First-principles data

formula, space group, case, measured, method, remark, result
In6Al2N5As3, Cm, -, -, GGA-PBEsol, -, volume 18 Å³/atom
ordered Cd0.5Hg0.5Se0.5Te0.5, R3m, +3% biaxial (0001) strain at constant perpendicular cell length, -, SevenNet-l3i5+D3(BJ) (machine-learned potential), without LO-TO splitting, top optical phonon 156 cm-1
Cu2MnSe4Zr, Fmm2, -, -, GGA-PBEsol, doubtful, hole mass (harmonic mean over directions) 0.895 m_e
AlB2N2P, I-4m2, [110] axis strained uniaxially by -1.5%, -, PET-OMAD-S+D3(BJ) (machine-learned potential), -, "energy relative to the unstrained cell 1.687 meV/atom; uniaxial stress, positive in tension -3.746 GPa"
HfPt2S4Se2, P-3m1, -, -, r²SCAN+rVV10, -, lowest optical phonon at the zone centre (negative if imaginary) 21.64 cm⁻¹
GePbSe8Sn2, P2/m, -, -, rVV10, -, shortest distance from Sn to its first shell of neighbours 2.778 Å; longest distance from Sn to its first shell of neighbours 2.869 Å
vulcanite CuTe, -, (001)-plane biaxial strain: +4.5%, -, LDA, -, theoretical band gap 0.0 eV
HfNZr2, Immm, -, -, r²SCAN, -, phonon-limited resistivity at 300 K 30 μΩ cm
GaLa3Zn2, P4/mmm, +1.5% biaxial (100) strain at constant perpendicular cell length, -, GGA-PBEsol, -, lowest optical phonon at the zone centre (negative if imaginary) 58.28 cm⁻¹
FePt, Fddd, -, "FePt (L1_0, P4/mmm): saturation moment per atom = 1.7 μB (approximate value, magnetometry)", LDA, -, net moment 1.6 μB/atom
HfZrN2O, I4mm, +0.5% uniaxial strain along [110], -, LDA, -, theoretical smallest direct gap 1.913 eV
Ni3Sn4, C2/m, 20 GPa, -, TPSS, -, density of states within about 0.2 eV of the Fermi level 0.336 states/eV per atom